Calculated properties

Crystal  Symmetry  Case  Functional  Remark  Calculated bandgap [eV]
Li6S2Se  I4/mmm  -  PBEsol  -  2.99
CrGaV2O8  C2/m  -  HLE17  -  2.21
molybdenum trisulfide  P4/ncc  -  DD-r²SCANH+SOC  -  1.90
PbGe  Pmma  -  HSE06  -  0.00
HfZrPtSe6  P3m1  +1% biaxial strain in the (0001) plane, other dimensions held  rev-vdW-DF2  doubtful: the gap is so narrow that the bands may be crossed or inverted  0.09
Pb3SeTe2  P-3m1  -  HSE06  -  1.05
InZr2Ti  P4/mmm  -  HSE06  -  0.00
Al2Sc3N5  C2/m  -  r²SCAN+rVV10  -  0.87
Zr3HfCN3  Amm2  lattice fixed to that of Zr3NbCN3  HSE06  -  0.00
AlB3Sb3As  Cm  -  HSE06  -  0.49
TiVB4  P6/mmm  -  r2SCAN  -  0.00
Ca2AlSi3  Imm2  -  HSE06  -  0.00
Hg3Zn3Se2S2Te2  Cm  -  r²SCANh  -  0.91
Sr2HfO3F2  P4/nmm  -  HISS  -  6.04
WMoAl2  Cmmm  -  MS2  -  0.00
Cd2HgZnSTe3  Amm2  -  HSE06  -  0.61
BaSrPb4Te6  C2/m  -3.6% strain applied along the [010] axis  HSE06  doubtful: the k-points may have missed a band edge, or a crossing of bands  1.85
CsNaS2  Imm2  -  M05-2X  -  4.65
Sr6Ag3AlSn2  C2  +2% strain applied along the [001] axis  PBEsol  -  0.00
LiGaSSe  I212121  -  HSE06  -  3.70
GaAlPBi  Pmm2  -  rMGGAC  -  0.60
P2Se5  Fdd2  -  GW (G₀W₀@r²SCAN)  -  2.46
Sr2CaO3  P-3m1  +1% isotropic strain within the (0001) plane  M06  -  5.56
half-Heusler ZrCoSb  F-43m  -  PBEsol+DMFT  -  0.89